When Ag₃Ca₇N₂ (space group Cmmm, #65) is calculated with r²SCAN, the ρλ figure of merit along the worst transport axis is 36.3 ×10⁻¹⁶ Ω m². When Ti3TaGa2C2 (space group P3m1) is calculated with r²SCAN, the L* (CIELAB colour) is 75, the color coordinate a* is 1, the b* value is -1 and the C* (CIELAB color) is 1. When TiSc₂Ag₂S₆ (space group P-31m, #162) is calculated with r²SCAN, the S NQCC (absolute value) is 6.29 MHz and the highest nuclear quadrupole resonance frequency of sulfur is 3.56 MHz. When IrCo₃ (space group Pmmm, #47) is calculated with r²SCAN, the N(EF) is 0.74 per eV per atom. When Al₃Ag₄MgSr₂ (space group P-4m2, #115) is calculated with r²SCAN, the real part of the relative permittivity at 633 nm is -14 and the Im(ε) at 633 nm is 11. When CoCePH (space group P4/nmm, #129) is calculated with r²SCAN, the magnetic polarization J is 0.026 T and the spin polarization at the Fermi level is -29 %. When CoCl₂·4H₂O (space group P2₁/c, #14) is calculated with HSE06, the theoretical band gap is 4.89 eV. When Cs₂AsBr₅ (space group I4mm, #107) is calculated with r2SCAN+rVV10 shifted to the HSE06 gap, the static index of refraction (electronic only) is 1.96, the optical dielectric constant is 3.83, the n at 589 nm is 2.05, the long-wavelength birefringence is 0.207, the double refraction for 589 nm light is 0.271 and the Abbe number (νd) is 13.